DFT results

We ran r2SCAN with HSE06 band edges on Ag vacancy in SrAgAsO4 in Cmcm (remark: further charges may be stable) and found that its acceptor level (0/-) above Ev is 1.17 eV and its acceptor level (0/-) below Ec is 1.96 eV.
We ran r2SCAN with HSE06 band edges on Sc vacancy in calcite-type ScBO3 in R-3c (in the growth that favours it most) and found that its defect formation energy ΔHD,q (q = +1, EF = EV) is 6.25 eV, its defect formation energy ΔHD,q (q = -2, EF = EV) is 9.97 eV and its defect formation energy ΔHD,q (q = -3, EF = EV) is 12.25 eV.
When a (010) slab of Ta3AlC in Cmcm (top layer Al, then 2 Ta) is calculated with r2SCAN, the mean of the two principal surface stresses (tension positive) is 2.1 N/m.
When interstitial H in Li2(OH)I in Pnma is calculated with r2SCAN with HSE06 band edges, the transition level (+/-) above Ev is 3.30 eV and the transition level (+/-) below Ec is 2.15 eV.
We ran r2SCAN with HSE06 band edges on the point defect H_i in YWN3 in C2/c and found that its number of unpaired electrons per defect of charge +1 is 0.00, its number of unpaired electrons per defect of charge 0 is 1 and its number of unpaired electrons per defect of charge -1 is 0.00.
When the point defect V_O in Ta2Mo2O11 in R-3m (Wyckoff position 18h (0.16, 0.84, 0.08), at the chemical potential limit most favourable to the defect) is calculated with r2SCAN+rVV10 with HSE06 band edges (remark: further charges may be stable), the midgap formation energy is -0.18 eV.
We ran CCSD(T) embedded in RPA+ on V_Sc migration in bixbyite scandium oxide (-3 charge state) (remark: not checked against measurements) and found that its migration energy for a single jump over the shortest distance (3.24 Å) is 2.97 eV.
We ran r2SCAN with HSE06 band edges on the point defect P_Si in Cu2MgSiSe3S in Cm (at the chemical potential limit most favorable to the defect) and found that its midgap formation energy is 2.06 eV.
When a neutral Be vacancy in BeSnAsP in I212121 (Be-rich) is calculated with r2SCAN, the defect formation energy is 2.99 eV.
We ran HSE06 on the random-alloy phase of Mg0.667Ni0.333Ta2O6 in P42/mnm and found that its calculated band gap Eg is 4.44 eV.
We ran r2SCAN+rVV10 on an excess electron self-trapped as a small polaron in chalcopyrite cadmium tin phosphide (remark: no self-trapped carrier was found) and found that its trapping energy E_trap is 0.00 eV.
When the random-alloy phase of Mo0.125Ga0.875N in P63mc is calculated with r2SCAN, the atomic volume is 11.7 A^3/atom.